Crystal	Symmetry	Functional	Result
PbIn2PuO8	Cmmm	r2SCAN meta-GGA	magnetization M 0.0 μ_B/atom
Gd3Ga2	I4/mcm	r2SCAN meta-GGA	g(E_F) 0.47 per eV per atom